Computed values

Formula, Symmetry, System, Theory, Remark, Result
Co(0001) with 1.2 F/nm² on the terrace, -, "etch step *CoF + *F → CoF2(g) (the Co is an adatom, and takes F from the terrace), 0.84 nm² supercell", RPBE//r2SCAN+rVV10, not checked against measurements; its electronic state is in doubt; the open-shell product is less sure; the product is barely a minimum, desorption energy of the volatile product 1.35 eV
bulk ZnTe (F-43m) in which Sb substitutes for 6.25% of the Te (N_Sb = 1.1×10²¹ cm⁻³), -, "non-SOC calculation, ordered array of charge-neutral dopants, undoped r2SCAN+rVV10 cell parameters", HSE06 on r2SCAN geometries, this method missed its lab check, theoretical doping-induced change in the separation of the host-like conduction and valence band edges -0.142 eV
HfO4Zr, "Pc, monoclinic", "substitutional Y impurity at the Zr site, polar orthorhombic phase, Hf and Zr in alternate (001) planes, charge +1, spin 1, about C1 symmetry, nucleus: Y with 8 O at 2.14 to 3.04 Å, part of the defect, 2.38 Å from the atom with the most spin", DD-PBE0 on HSE06 geometries, "a lower, rearranged state exists", atomic spin population (Voronoi partitioning) -0.005 electrons
hafnon (HfO4Si), -, "complex formed by a substitutional P impurity at the Si site and a substitutional Ti impurity at the Hf site, charge -1, Cs symmetry, atom: the defect's P, with 4 O as neighbours", r²SCAN, -, "on-site IFC along the stiffest principal axis (rest of the lattice fixed) 70.9 eV/Å²; on-site IFC (intermediate axis, other atoms fixed) 67.6 eV/Å²; on-site force constant along the softest direction (all other atoms fixed) 50.4 eV/Å²"
bare (10-10) face of GaN, -, "surface N atom (bonded to 3 Ga, and to C of the adsorbate; 0.1 Å below the adsorbate-free surface's top heavy atom) beside intact adsorbed Mo(CO)6, coverage 1.01 × 10¹⁴ cm⁻²", r2SCAN+rVV10, -, min. N-Ga bond distance 1.96 Å; longest N-Ga bond distance 2.00 Å; r(N_surf–C_ads) 1.38 Å
rutile O2Sn, "P42/mnm, tetragonal", "complex formed by a substitutional In impurity at the Sn site and a substitutional N impurity at the O site, charge +4, C1 symmetry, local vibrational mode: the 4th highest of 4, in a phonon gap", r²SCAN, "its lab check passed, but had no case like this; may lie within the host's longitudinal optical band", change in harmonic vibrational frequency on ¹⁵N labelling of the ¹⁴N atom of the defect -2.9 cm^-1
bare (111) face of Cu2O, -, "surface Cu atom (bonded to O, and to O of the adsorbate; 0.6 Å below the adsorbate-free surface's top heavy atom) beside intact adsorbed acetic acid, coverage 0.81 × 10¹⁴ cm⁻²", r2SCAN ΔSCF on r2SCAN+rVV10 geometries, "its lab check passed, but had no case like this; another termination may be more stable; the surface is metastable, as it has a lower form; includes a rearrangement of the slab; its calibration, in a metal, may not carry over; less sure for a transition metal in a compound", "E_B(Cu 2p3/2) (adsorbate-free surface E_vac = 0, calibrated to one experimental line) 937.67 eV"
ZrSiO4, I41/amd, "P on Si's site, charge 0, spin 1/2, about Cs symmetry, nucleus: P with 4 O at 1.52 to 1.55 Å, part of the defect, 3.69 Å from the atom with the most spin", HSE, this charge is never the stable one; the isotropic part lacks core polarization, isotropic hfcc a(³¹P) 2.01 MHz; ³¹P anisotropic hyperfine coupling constant b (A∥ = a + 2b) 2.77 MHz
2H-S2W, -, "complex formed by a substitutional Ta impurity at the W site and H in an interstitial position, 2H polytype, at the measured lattice, charge 0, C2v symmetry, local vibrational mode: the 2nd highest of 4", GGA-PBEsol, -, mode frequency (harmonic) 1592 cm^-1
a-Ga-Zn-O (cation ratio Ga:Zn = 1:2), -, "O atom (bonded to 2 Ga and 1 Zn; 3.29 Å from the defect) at an O vacancy (charge +2; the missing O was bonded to 1 Ga and 2 Zn; nearest metals Zn at 1.8 Å, Ga at 1.9 Å, Zn at 2.2 Å, Ga at 3.1 Å and Zn at 3.4 Å)", LAK on r2SCAN geometries, such values missed their lab check; a learned potential made the glass; includes a lasting rearrangement of the glass, ¹⁷O QCC (C_Q) 4.97 MHz
AlOs, "Pm-3m, cubic", "I in an interstitial position, most stable configuration, I on the site of a displaced Al atom, 8 Os and 7 Al neighboring I, host Al left off lattice positions, relative to I2 gas", r²SCAN, "not checked against measurements; the lowest interstitial has a host atom off its site, which may take a high barrier to reach; the small cell strains the interstitial, raising its energy", dissolution energy neglecting zero-point vibrations 10.42 eV; ZPE-corrected solution energy 10.45 eV
"dangling-bond C adatom (hollow site, Si3 backbonds) near SiO2/4H-SiC on the polar faces, model 3", -, "0.5 Å into the amorphous SiO2 from interface 1, the Si face, (0001), of 4H-SiC against SiO2, total charge 0, reaction: C• + H2 → C-H + H", r2SCAN+rVV10, one path at one site in one model; the products have a lower arrangement; the same calculation in HSE06 missed its lab check, activation energy of the reverse reaction 0.39 eV
clean β-Ga2O3(010) surface, -, "C atom (in C4H10AlO; bonded to 3 H and Al) of reacted AlMe2(OiPr) (split into C4H10AlO (on Ga and O) and CH3 (on Ga)), coverage 0.73 × 10¹⁴ cm⁻²", PBEsol ΔSCF on r2SCAN+rVV10 geometries, "its lab check passed, but had no case like this; the surface is metastable, as it has a lower form; other products may be lower", "E_B(C 1s) (adsorbate-free surface E_vac = 0, calibrated to one experimental line) 288.80 eV"
clean (111) surface of platinum, -, "surface Pt atom (bonded to 9 Pt, and to Al of the adsorbate; 0.1 Å above the adsorbate-free surface's top heavy atom; one of 3 alike) beside reacted AlMe3 (split into CH3Al (on Pt) and 2 × CH3 (on Pt)), coverage 0.94 × 10¹⁴ cm⁻²", r2SCAN+rVV10, other products may be lower, min. Pt-Pt bond distance 2.74 Å; longest Pt-Pt bond distance 2.87 Å; r(Pt_surf–Al_ads) 2.45 Å
a-In-Zn-O (cation ratio In:Zn = 1:5), -, "In atom (bonded to 6 O; 3.84 Å from the defect) at interstitial H (charge +1; as a hydroxyl; nearest metals Zn at 2.4 Å, Zn at 2.4 Å, Zn at 2.5 Å, Zn at 2.6 Å and Zn at 2.7 Å)", r²SCAN, "such values missed their lab check, which had only other elements; a learned potential made the glass; includes a lasting rearrangement of the glass", ¹¹⁵In nuclear quadrupole coupling constant (C_Q) 79 MHz; EFG asymmetry parameter η 0.68
monoclinic O2Zr, -, "complex formed by a substitutional Al impurity at the Zr site and a substitutional Cl impurity at the O site, charge -1, spin 1/2, on the O site with 3 Zr at a mean 2.09 Å, about C1 symmetry, nucleus: Zr with 7 O at 2.05 to 2.31 Å, 5.65 Å from the atom with the most spin", PBEsol on HSE06 geometries, -, atomic spin population (Voronoi partitioning) 0.011 electrons
layered hexagonal (held flat) AlN with Zn on 8.33% of the cation sites and Sn on 8.33% of the cation sites, -, "stress-free, one quasi-random Al40Zn4Sn4N48 cell", r2SCAN+rVV10, not checked against measurements, energy relative to the wurtzite-type (B4) structure 259.8 meV per formula unit
"reaction of gaseous ZrI4 with 4 SiH2I2(g) to give solid ZrSi2, 2 SiI2(g) and 8 HI(g)", -, -, r2SCAN+rVV10//rev-vdW-DF2, "this method missed its lab check, putting depositions too far uphill", ΔE_elec of reaction 9.03 eV; reaction Gibbs energy at 200 °C with all gaseous species at partial pressures of 1 bar 5.58 eV; reaction Gibbs energy at 300 °C with all gaseous species at partial pressures of 1 bar 4.95 eV; reaction Gibbs energy at 400 °C with all gaseous species at partial pressures of 1 bar 4.32 eV
"OH- and H-passivated Si(100)-2×1 (one of each per dimer, OH lining one side of the row and H the other)", -, "C atom (in a molecule with no bond to the surface; bonded to 3 H and Si; one of 3 alike) of intact adsorbed SiMe3(OMe), coverage 0.85 × 10¹⁴ cm⁻²", PBEsol ΔSCF on r2SCAN+rVV10 geometries, "its lab check passed, but had no case like this; the surface is metastable, as it has a lower form", "E_B(C 1s) (adsorbate-free surface E_vac = 0, calibrated to one experimental line) 289.51 eV"
gaseous SbH2(NCO), -, name: dihydrido(isocyanato)antimony, binary-encounter-Bethe (BEB) theory on G0W0 levels//ωB97X-D3(BJ), not checked against measurements, electron-impact TICS at 10 eV 0.00547 Å²; electron-impact TICS at 12 eV 0.397 Å²; electron-impact TICS at 15 eV 1.47 Å²; electron-impact TICS at 20 eV 3.64 Å²; electron-impact TICS at 30 eV 6.77 Å²; electron-impact TICS at 50 eV 9.25 Å²
silver interstitial in amorphous AlN, -, Fermi energy at midgap, r²SCAN, not checked against measurements; a learned potential made the glass, q of the most stable charge state 1 e
Si_Ge in a puckered GeS single layer without substrate, -, -, HSE, such values missed their lab check, transition level ε(+/0) measured from the VBM 0.16 eV; donor ionization energy (+/0) 2.30 eV; (+1/0) transition level referenced to vacuum -5.44 eV
monoclinic HfO2, -, "complex formed by a substitutional Ca impurity at the Hf site and an O monovacancy, O site in a shell of 3 Hf, mean radius 2.08 Å, charge states 0 and -1 with net moments of 0 μB and 1 μB respectively, the -1 state being metastable", DD-r2SCAN, -, acceptor ionization energy (0/-) 4.78 eV; transition level ε(0/-) measured down from the CBM 1.80 eV
hexagonal La2O3, "P-3m1, trigonal", "complex formed by a substitutional N impurity at the O site and an O monovacancy, charge 0, spin 1/2, on the O site with 6 La at a mean 2.73 Å and the O site with 4 La at a mean 2.39 Å, about Cs symmetry, nucleus: La with 1 N at 2.33 Å and 5 O at 2.33 to 2.84 Å, 4.09 Å from the atom with the most spin, mean of 2 alike", HSE, -, atomic spin population (Voronoi partitioning) 0.115 electrons; s-orbital spin population in the atom's PAW sphere 0.002 electrons; integrated p spin density inside the atomic PAW sphere 0.008 electrons; d-projected spin magnetization within the atom's PAW sphere 0.014 electrons; f-projected spin magnetization within the atom's PAW sphere 0.004 electrons